Simulation summary

With PET-OMAD-S (machine-learned potential), we obtain for SrCaNI (P63mc) a Hill-averaged shear modulus GH of 30.16 GPa, a Young's modulus (Voigt–Reuss–Hill average) of 75.07 GPa, a C11 of 97.46 GPa, a C12 of 33.94 GPa, a C13 of 22.09 GPa and a C33 of 91.41 GPa.